With HSE06@PBE, we obtain for the (100) surface of GaAl2As3 (space group I-4m2) (10.0 Å film) an ionization potential of 5.59 eV.